First-principles data

- Zr3VMo2Ge4 (Amm2, no. 38): LAK (remark: doubtful: it includes the strain energy of another functional's geometry) enthalpy of formation -0.5 eV/atom
- TaNb2WP4 (Pmm2, no. 25), niobium-site hafnium (site 2 of 2), 1 in 8: r²SCAN+SOC (remark: doubtful: it includes the strain energy of another functional's geometry) ΔE_sub -0.4 eV
- H2V2O5 (C2/m): GAM magnetization M 0.2 Bohr magnetons per atom
- AgNCO (P2_1/m, no. 11), silver-site manganese, 1 in 8: r²SCAN+D3(BJ) net spin magnetisation per cell 4 Bohr magnetons, maximum local spin moment 3.631 Bohr magnetons
- Hf3GaN (Cmcm, no. 63), neutral hafnium monovacancy (15-fold site), 30-atom cell: DFT-r2SCAN D(E) averaged from about 0.4 eV below to about 0.4 eV above EF 0.454 states/eV per atom
- TlCrBF6 (P1): PBEsol+DMFT calculated bandgap 4.2 eV
- Ba2SrPd9 (C2/m, no. 12), neutral barium self-interstitial, 36-atom cell, from the pure elements: rev-vdW-DF2 (remark: doubtful: it includes the strain energy of another functional's geometry) defect formation energy 2.8 eV
- Y5Ga2Sn (Fmmm, no. 69), neutral tin-on-gallium antisite defect, 32-atom cell: DFT-HSE06 D(E) averaged from about 0.4 eV below to about 0.4 eV above EF 0.695 states/eV per atom
- NbCo3 (P3m1, no. 156), neutral cobalt monovacancy (site 3 of 5), 36-atom cell: DFT-PBEsol (remark: not the ground state) D(E) averaged from about 0.4 eV below to about 0.4 eV above EF 1.387 states/eV per atom, spin polarisation of the electronic states near the Fermi level -21.09 %, net spin magnetisation per cell 14.94 Bohr magnetons, maximum local spin moment 1.232 Bohr magnetons
- InAlAsSb (Pmn2_1, no. 31): N12-SX calculated direct band gap 1.166 eV
- Cu2ZnSnSe4 (I-42m, no. 121), selenium-site antimony, 1 in 16: DFT-PBEsol (remark: doubtful) ΔE_sub 1.3 eV
- LaYCu2S2Te2 (Pc, no. 7): DFT-r2SCAN electron effective mass m* 0.42 m₀
- In4Ga2PAs5 (Pm, no. 6), neutral arsenic monovacancy (site 3 of 5), 24-atom cell, from the pure elements: rev-vdW-DF2 (remark: doubtful: it includes the strain energy of another functional's geometry) defect formation energy 2.0 eV
- chalcopyrite ZnGeSb2: mBEEF enthalpy of formation 0.0 eV/atom
- VSe2, two-dimensional structure: DFT-r2SCAN electron affinity χ 5.2 eV
- Pd6CuAs (I4/mmm, no. 139): r²SCAN+rVV10 average volume per atom 14 Å³ per atom
- Ta2Mo3S10 (Cm): r²SCAN+D3(BJ) enthalpy of formation -1.1 eV/atom
- RuPdO4 (100) surface (Cmmm, no. 65), 9.5 Å film: DFT-r2SCAN WF 6.6 eV
- RhIn2, (10-10)-oriented film, about 13 Å thick, with Al for the outermost In: v2-sregTM WF 4.4 eV
- Mn3Al10 (P63/mmc), Zn substituting for Mn, 1 in 6: DFT (LDA) (remark: doubtful: it includes the strain energy of another functional's geometry) ΔE_sub 1.3 eV
- TaNb2CN2 (P-6m2, no. 187), nitrogen-site oxygen (next to 3 Nb and 3 Ta), 1 in 16: DFT-PBEsol ΔE_sub -0.7 eV
- TaTi2C2Si (P-3m1), neutral Si-on-C antisite (next to 3 Ta and 3 Ti), 48-atom cell: DFT-HSE06 D(E) averaged from about 0.4 eV below to about 0.4 eV above EF 0.213 states/eV per atom
- orthorhombic CaZrO3 (Pnma, no. 62), calcium-site tantalum, 25% Ta: DFT-PBEsol calculated widest DOS gap near the Fermi level EF 2.611 eV, calculated energy separation between the highest filled and lowest empty states 0.000 eV
- In2ZrF6 (C2/m): HSE12s calculated direct band gap 4.204 eV